DFT results

When the point defect Si<sub>Zn</sub> in rhombohedral ZnInGaO<sub>4</sub> [R3m] is calculated with HSE06 + a hydrogenic model with r2SCAN's band mass (remark: the host's gap may be too narrow), the double donor level (2+/+) above E<sub>v</sub> is 2.93 eV, the double donor level (2+/+) below E<sub>c</sub> is 0.11 eV, the donor level (+/0) above E<sub>v</sub> is 3.01 eV and the donor level (+/0) below E<sub>c</sub> is 0.03 eV.
We ran r2SCAN + one-dimensional multiphonon theory with HSE06 coupling on v<sub>O</sub>–Hf<sub>Si</sub> in α-quartz SiO<sub>2</sub> (M<sub>tot</sub> = 1 μ_B at q = +1, M<sub>tot</sub> = 0 μ_B at q = 0) (remark: one charge is never the lowest (negative U); such values missed their lab check badly, and real capture can be far faster) and found that its σ<sub>p</sub> (direct multiphonon, 300 K, q = 0) is 5.8e-16 cm².